First-principles data

We ran r2SCAN meta-GGA on La3Fe2Si4 (Amm2) and found that its calculated band gap is 0.00 eV. We ran r2SCAN+rVV10 on Cd1 Hg2 S1 Te2 (Cmc21) and found that its shear modulus is 14 GPa and its Young's modulus is 37 GPa.